Simulation summary

| Crystal | Method | Remark | Density [g/cc] | Young's modulus [GPa] | Average cation CN | Mean bond distance [Å] | ΔE$_{form}$ [eV per atom] |
|---|---|---|---|---|---|---|---|
| amorphous 24.8Al$_2$O$_3$·23.3Y$_2$O$_3$·45HfO$_2$·7Sc$_2$O$_3$ | r2SCAN+rVV10 | a learned potential made the glass | 5.940 | 132.008 | 5.814 | 2.101 | -3.630 |